| formula | space group | theory | calculated bandgap [eV] |
|---|---|---|---|
| monoclinic AuInPd4 | C2/m | DFT-HSE06 | 0.00 |